Calculated properties

- L1_2-Al3Sc Σ5(210)[001] STGB with interstitial H, 0.89 solute atoms per nm²: DFT-PBEsol (remark: not checked against measurements) ΔE_seg, most stable site, referenced to the like site in bulk Al3Sc (negative for binding) -0.46 eV